Simulation summary

tetragonal Mn$_6$Ga$_2$N (space group P4/mmm, no. 123) | r2SCAN meta-GGA | reflectivity (450 nm) 42 % | reflectivity (550 nm) 44 % | reflectivity (633 nm) 50 % | reflectivity (650 nm) 51 %
tetragonal LaMn$_9$Si$_4$ (space group I4/mcm, no. 140) | r2SCAN meta-GGA | V/N 14.5 Å3/atom
monoclinic C$_6$H$_4$CdN$_4$S$_2$ (space group P2$_1$/m, no. 11) | r2SCAN+rVV10 | 4d orbital population per Cd atom (occupied states) 10 | occupied Cd 4d band centre relative to the VBM -7.14 eV | 2p orbital population per C atom (occupied states) 2.3 | occupied C 2p band centre relative to the VBM -4.96 eV | 2p orbital population per N atom (occupied states) 3.5 | occupied N 2p band centre relative to the VBM -3.83 eV
rhombohedral RbTlAl$_2$Br$_8$ (space group R$\bar{3}$, no. 148) | HSE06 hybrid DFT | calculated E$_g$ (direct) 5.19 eV | calculated band gap in the presence of spin-orbit coupling 4.74 eV | calculated direct gap E$_g$,dir with spin-orbit coupling included 4.88 eV
rhombohedral La$_8$SiSe$_4$S$_3$ (space group R$\bar{3}$m, no. 166) | r2SCAN+rVV10 | resistivity–mean free path product along the worst axis 33.6 ×10⁻¹⁶ Ω m²
monoclinic BiMoO$_4$Cl (space group C2/m, no. 12) | r2SCAN meta-GGA | V/N 18.8 Å3/atom
monoclinic V$_2$CuAgO$_6$ (space group C2/c) | r2SCAN meta-GGA | principal component of the electric field gradient at the silver site -2.05 ×10²¹ V/m² | EFG asymmetry parameter η at the Ag site 0.48 | principal component of the electric field gradient at the copper site -3.12 ×10²¹ V/m² | EFG asymmetry parameter η at the Cu site 0.76 | magnitude of C$_Q$(Cu) 16.6 MHz | highest nuclear quadrupole resonance frequency of copper 9.07 MHz
ZrNiPd (space group C2/m) | r2SCAN meta-GGA | 4d orbital population per Zr atom (occupied states) 3.0 | DOS-weighted average of E − E$_F$ over occupied Zr 4d states -2.47 eV | 3d orbital population per Ni atom (occupied states) 8.8 | DOS-weighted average of E − E$_F$ over occupied Ni 3d states -1.62 eV | 4d orbital population per Pd atom (occupied states) 9.3 | DOS-weighted average of E − E$_F$ over occupied Pd 4d states -3.26 eV